crystal; symmetry; theory; misfit strain for the best simple symmetry-preserving match to SrTiO₃(111) [%]
LaAl₁₂O₁₉; P6₃/mmc; r²SCAN; 1.2
Al₁₃Ta₃O₂₁; P3̄; r²SCAN; 0.6
K₃W₄O₁₂; Im3̄m; r²SCAN; 0.4
InAlO2; R-3m; r²SCAN; 4.6
Al₁₃Ti₃O₂₁; P3̄; r²SCAN; 0.0